Calculated properties

TPSS gives Ge (Ia-3) a density of states within about 0.4 eV of the Fermi level of 0.228 states/eV per atom. HSEsol gives Nb2Cu (P4/nmm) a density of states within about 0.4 eV of the Fermi level of 0.553 states/eV per atom. r2SCAN predicts that TaVCu6Zn4 (I4/mmm) (at 5 GPa) has a density of states within about 0.4 eV of the Fermi level of 0.463 states/eV per atom. PBEsol gives Ba$_{3}$Pd$_{3}$Zn$_{3}$Ga$_{2}$Si (Cm, #8) a density of states within about 0.4 eV of the Fermi level of 0.597 states/eV per atom and a highest zone-centre vibration of the computed cell of 306.6 cm⁻¹. PBEsol gives Sc$_{6}$InAgZn$_{4}$ (I4/mmm, #139) a density of states within about 0.4 eV of the Fermi level of 0.855 states/eV per atom, a shear modulus (Hill average) of 40.34 GPa, a Young's modulus (Hill average) of 104.2 GPa, an elastic constant C11 of 155.5 GPa, an elastic constant C12 of 21.70 GPa and an elastic constant C13 of 71.15 GPa. r2SCAN gives La4AlGa3 (Cm) a density of states within about 0.4 eV of the Fermi level of 0.911 states/eV per atom and a highest zone-centre vibration of the computed cell of 271.0 cm⁻¹. HSE06 predicts that MgZnZr2Rh2 (Imma) has a density of states within about 0.4 eV of the Fermi level of 0.453 states/eV per atom and an energy of mixing from MgZrRh and ZnZrRh in the P4/nmm structure of 1.452 meV/atom. PBEsol predicts that SrPdGe$_{3}$ (Fmm2, #42) has a density of states within about 0.4 eV of the Fermi level of 0.331 states/eV per atom and a highest zone-centre vibration of the computed cell of 234.3 cm⁻¹. PBEsol predicts that Ir$_{5}$Ni (P4/mmm, #123) has a density of states within about 0.4 eV of the Fermi level of 1.090 states/eV per atom. rVV10 predicts that PtSSe (P3m1, #156) has a density of states within about 0.4 eV of the Fermi level of 0.250 states/eV per atom. HISS gives Ag4CuAu3Sb4 (I-42m) a density of states within about 0.4 eV of the Fermi level of 0.245 states/eV per atom. r²SCAN+SOC predicts that Y$_{6}$C$_{2}$NO$_{3}$ (C2/m, #12) (under 4 GPa) has a density of states within about 0.4 eV of the Fermi level of 0.131 states/eV per atom. HSE06 predicts that YMnFeAl$_{2}$C (Pmmm, #47) has a density of states within about 0.4 eV of the Fermi level of 0.251 states/eV per atom, a spin polarisation near the Fermi level of 20.12 % and a largest spin moment on one atom of 3.037 μB. optB88-vdW predicts that Sc$_{4}$BiSb$_{3}$Se$_{4}$ (I4mm, #107) has a density of states within about 0.4 eV of the Fermi level of 0.484 states/eV per atom. AM05 predicts that Pd3Pt3Cu2 (Immm) has a density of states within about 0.4 eV of the Fermi level of 1.259 states/eV per atom. rev-vdW-DF2 predicts that Mo2ReS5Te (Cm) has a density of states within about 0.4 eV of the Fermi level of 0.345 states/eV per atom. HSE06+D3(BJ) predicts that TaPtS$_{3}$Se (Pm, #6) has a density of states within about 0.4 eV of the Fermi level of 0.217 states/eV per atom. r2SCAN gives Ta3AlC2 (P63/mmc) (+1.5% uniaxial strain along [1-100], other dimensions held) a density of states within about 0.4 eV of the Fermi level of 0.189 states/eV per atom, an energy relative to the unstrained cell of 4.207 meV/atom and a uniaxial stress, positive in tension of 6.724 GPa. HSE06 gives MgAg$_{2}$Se$_{4}$ (I4$_{1}$/a, #88) (remark: doubtful: the average over energy may be far from the value at the Fermi level itself, and can even change the other way) a density of states within about 0.4 eV of the Fermi level of 0.193 states/eV per atom. r²SCAN+SOC gives La$_{3}$Bi$_{6}$SbAs$_{2}$ (C2/m, #12) ((010) plane strained biaxially by -0.5%) a density of states within about 0.4 eV of the Fermi level of 0.581 states/eV per atom. HSE06 predicts that CoRh$_{3}$Fe$_{2}$Ga$_{2}$ (Fmmm, #69) has a density of states within about 0.4 eV of the Fermi level of 0.200 states/eV per atom, a spin polarisation near the Fermi level of 57.08 %, a highest zone-centre vibration of the computed cell of 283.3 cm⁻¹, a largest spin moment on one atom of 3.610 μB and an energy of mixing from Co2FeGa and Rh2FeGa in the P4/mmm structure of -20.80 meV/atom. r2SCAN predicts that AgAuSn8 (C222) has a density of states within about 0.4 eV of the Fermi level of 0.424 states/eV per atom and a highest zone-centre vibration of the computed cell of 135.1 cm⁻¹. PBEsol gives Ni6Ga4AlTl (I4/mmm) a density of states within about 0.4 eV of the Fermi level of 0.438 states/eV per atom, a shear modulus (Hill average) of 47.13 GPa, a Young's modulus (Hill average) of 128.9 GPa, an elastic constant C11 of 258.2 GPa, an elastic constant C12 of 94.53 GPa and an elastic constant C13 of 133.2 GPa. PBEsol gives Cr$_{6}$AlGa$_{2}$C$_{3}$ (C2/m, #12) a density of states within about 0.4 eV of the Fermi level of 0.903 states/eV per atom, a spin polarisation near the Fermi level of -3.39 %, a shear modulus (Hill average) of 80.86 GPa, a Young's modulus (Hill average) of 212.1 GPa, a highest zone-centre vibration of the computed cell of 741.3 cm⁻¹ and a largest spin moment on one atom of 0.589 μB. PBEsol gives Lu$_{3}$ScTi$_{2}$Co$_{6}$ (Cm, #8) a density of states within about 0.4 eV of the Fermi level of 0.702 states/eV per atom, a spin polarisation near the Fermi level of 5.05 %, a largest spin moment on one atom of 0.521 μB and an energy of mixing from Sc2TiCo3 and Lu2TiCo3 in the Cmmm structure of 5.345 meV/atom. PBEsol predicts that CoPd$_{2}$Al$_{3}$ (P$\bar{3}$m1, #164) has a density of states within about 0.4 eV of the Fermi level of 0.547 states/eV per atom, a shear modulus (Hill average) of 47.65 GPa, a Young's modulus (Hill average) of 131.1 GPa, a highest zone-centre vibration of the computed cell of 323.6 cm⁻¹, an energy of mixing from PdAl and CoAl in the Pm-3m structure of 66.06 meV/atom and a Poisson's ratio (Hill average) of 0.376. PBEsol predicts that ordered MgAl$_{1.5}$In$_{1.5}$ (C222, #21) has a density of states within about 0.4 eV of the Fermi level of 0.399 states/eV per atom, a highest zone-centre vibration of the computed cell of 237.1 cm⁻¹ and an energy of mixing from MgIn3 and MgAl3 in the I4/mmm structure of 60.63 meV/atom. LDA predicts that Ru$_{4}$CuPtAl$_{6}$ (C2/m, #12) has a density of states within about 0.4 eV of the Fermi level of 0.214 states/eV per atom. HISS gives Ca$_{2}$La$_{4}$Pd$_{5}$Pt (I4/mmm, #139) a density of states within about 0.4 eV of the Fermi level of 0.465 states/eV per atom and an energy of mixing from CaLa2Pd3 and CaLa2Pt3 in the P4/mmm structure of -12.11 meV/atom. r2SCAN gives B2 CoHf a density of states within about 0.4 eV of the Fermi level of 0.430 states/eV per atom, a spin polarisation near the Fermi level of 64.67 %, a highest zone-centre vibration of the computed cell of 187.9 cm⁻¹ and a largest spin moment on one atom of 1.418 μB. rev-vdW-DF2 gives Ti$_{4}$ZrV$_{3}$C$_{4}$ (R3m, #160) a density of states within about 0.4 eV of the Fermi level of 0.801 states/eV per atom. HSE06 predicts that ZrNb$_{2}$N$_{3}$ (P4/nmm, #129) has a density of states within about 0.4 eV of the Fermi level of 0.319 states/eV per atom.